crystal & symmetry & functional & formation energy [eV/atom] \\
\hline
Zn$_{4}$Si$_{3}$GeO$_{12}$ & P-1 & MACE-MPA-0 (machine-learned potential) & -2.00 \\